Q: What does r2SCAN+rVV10 give for a free-standing (001) film of 6 cation layers cut from antipolar orthorhombic (Pbca) Hf0.5Zr0.5O2 (indexed on a 10.0 × 5.2 × 5.1 Å cell, Hf and Zr in alternate planes, with 2 HF taken up on each face per 53 Å² cell) (remark: not checked against measurements)?
A: The average bond distance in metal layer 1 counting inward from the surface (mean of top and bottom) is 2.076 Å, the average bond distance in metal layer 2 counting inward from the surface (mean of top and bottom) is 2.141 Å and the average bond distance in metal layer 3 counting inward from the surface (mean of top and bottom) is 2.141 Å.

Q: What does r2SCAN+rVV10 give for a free-standing (10-10) film of 4 cation layers cut from hexagonal (P-3m1) La2O3 (indexed on a 3.9 × 3.9 × 6.1 Å cell, 2×1 cell, with 2 HF taken up on each face per 48 Å² cell) (remark: not checked against measurements)?
A: The average bond distance in metal layer 1 counting inward from the surface (mean of top and bottom) is 2.429 Å and the average bond distance in metal layer 2 counting inward from the surface (mean of top and bottom) is 2.450 Å.

Task: estimate the r2SCAN+rVV10 result for a self-standing TiO2(001) film of 6 cationic layers derived from the bulk brookite structure (indexed on a 9.2 × 5.4 × 5.1 Å cell, with 1 × (O replaced by 2 Cl) on each face per 50 Å² cell) (remark: not checked against measurements).
Answer: average bond distance in metal layer 1 counting inward from the surface (mean of top and bottom) 1.903 Å, average bond distance in metal layer 2 counting inward from the surface (mean of top and bottom) 1.935 Å and average bond distance in metal layer 3 counting inward from the surface (mean of top and bottom) 1.943 Å